Calculated properties

formula	symmetry	functional	remark	result
Ba5Ta2Nb2O15	P-3m1	r2SCAN	doubtful	hole effective mass (harmonic mean over directions) 1.565 m_e
AlGa2P2As	Cm, no. 8	LDA	-	hole effective mass (harmonic mean over directions) 0.202 m_e
Ga3Al2InN6	P1, no. 1	PBEsol	-	hole effective mass (harmonic mean over directions) 0.506 m_e; excess enthalpy over a mechanical mixture of R3 InGa5N6 and R3 InAl5N6 1.363 meV atom⁻¹
ZrAl2O5	Cmcm, no. 63	PBEsol	-	hole effective mass (harmonic mean over directions) 1.126 m_e; G_VRH 78.29 GPa; VRH Young's modulus 203.2 GPa; highest zone-center phonon frequency of the computed cell 837.5 cm^-1; Poisson's ratio (Hill) 0.298; vL (polycrystal) 8.047 km s⁻¹